According to r2SCAN+rVV10, polar Pca2₁ HfO2 containing Sr on 6.25% of cation sites together with compensating O-site vacancies on 3.12% of O sites ((001) film at +2% biaxial strain, one quasi-random Hf30Sr2O62 cell) has a mean BEC of Sr of 2.63 e, a mean BEC of Hf of 5.14 e and a mean BEC of O of -2.57 e. According to r2SCAN+rVV10, polar orthorhombic (Pca21) ZrO2 with Sr on 6.25% of the cation sites and compensating vacancies on 3.12% of the O sites, with the dopants filling adjacent cation planes in turn, normal to the polar phase's c axis (stress-free, Zr30Sr2O62 cell) has a mean BEC of Sr of 2.61 e, a mean BEC of Zr of 5.34 e and a mean BEC of O of -2.67 e. At the r2SCAN+rVV10 level, tetragonal (P42/nmc) Hf0.5Zr0.5O2:Sr with Sr at a cation-site fraction of 3.12% and compensating V_O at an O-site fraction of 1.56% (clamped to the polar phase's (111) plane at 0% biaxial strain, in its own lowest orientation, one quasi-random Zr16Hf15SrO63 cell) shows a mean BEC of Sr of 2.60 e, a mean BEC of Hf of 5.27 e, a mean BEC of Zr of 5.39 e and a mean BEC of O of -2.66 e. According to r2SCAN+rVV10, tetragonal (P42/nmc) HfO2:Sr with Sr at a cation-site fraction of 3.12% and compensating V_O at an O-site fraction of 1.56% (clamped to the polar phase's (111) plane at +2% biaxial strain, in its own lowest orientation, one quasi-random Hf31SrO63 cell) (remark: the tetragonal cell is distorted, and is tetragonal only on average) has a mean BEC of Sr of 2.62 e, a mean BEC of Hf of 5.18 e and a mean BEC of O of -2.59 e. According to r2SCAN+rVV10, polar orthorhombic ZrO2 (space group Pca2_1) with 3.12% of the cations replaced by Sr and 3.12% by W (stress-free, one quasi-random Zr30SrWO64 cell) has a mean BEC of Sr of 2.65 e, a mean BEC of Zr of 5.39 e, a mean BEC of W of 6.78 e and a mean BEC of O of -2.67 e. At the r2SCAN+rVV10 level, tetragonal (P42/nmc) Hf0.5Zr0.5O2 with Sr on 9.38% of the cation sites and compensating vacancies on 4.69% of the O sites (stress-free, one quasi-random Zr15Hf14Sr3O61 cell) (remark: the tetragonal cell is distorted, and is tetragonal only on average; the cell is held, and may deform if free; nearer to cubic than to tetragonal) shows a mean BEC of Sr of 2.59 e, a mean BEC of Hf of 5.27 e, a mean BEC of Zr of 5.35 e and a mean BEC of O of -2.65 e. According to r2SCAN+rVV10, polar Pca2₁ ZrO2 containing Sr on 3.12% of cation sites together with compensating O-site vacancies on 1.56% of O sites ((001) film at +3% biaxial strain, one quasi-random Zr31SrO63 cell) has a mean BEC of Sr of 2.62 e, a mean BEC of Zr of 5.34 e and a mean BEC of O of -2.67 e.